First-principles data

Hf3Zr3P2As2 [Cm] by PET-OMat-S (machine-learned potential) (remark: doubtful: it relaxed to a cell whose proportions differ from the given one's by over 8%) => G_VRH 43.39 GPa, E_VRH 116.7 GPa, highest Γ-point phonon frequency of the simulation cell 336.3 cm^-1, energy relative to the composition-weighted average of Hf3PAs and Zr3PAs in their Cmcm forms 0.005 meV/atom, polycrystalline Poisson's ratio ν (Hill average) 0.344, longitudinal sound speed in the polycrystalline material 4.638 km/s
YScCS [P63mc] by PET-OMat-S (machine-learned potential) => G_VRH 77.60 GPa, E_VRH 188.8 GPa, second-order elastic constant C11 210.8 GPa, second-order elastic constant C12 63.52 GPa, second-order elastic constant C13 53.00 GPa, second-order elastic constant C33 237.9 GPa